Calculated properties

* As4Se3 (space group R-3m), -0.75% uniaxial strain along [1-100]: r2SCAN+D3(BJ) lowest optical phonon frequency at Γ (imaginary shown as negative) 24.79 cm⁻¹
* trigonal ordered Ge₀.₂₅Si₀.₇₅ (space group P3m1): mBEEF average volume per atom 20.4 Å³/atom
* rhombohedral PtBa₂ (space group R3̄m): PET-OMAD-S (machine-learned potential) E_f -0.54 eV atom⁻¹
* trigonal Al₃In₃NP₅ (space group P3m1), under uniaxial strain of +0.5% in the [11̄00] direction: CHGNet 0.3.0 (machine-learned potential) average volume per atom 21.5 Å³/atom